SrV2O6 [Pnma]; DFT-r2SCAN; E_hull: 0.0 meV per atom; crystal binding energy relative to isolated atoms: 5.95 eV atom⁻¹; D_calc: 4.22 g/cm3